- Cd6TeSe5 (space group Cm, no. 8): HSE enthalpy of formation -0.73 eV per atom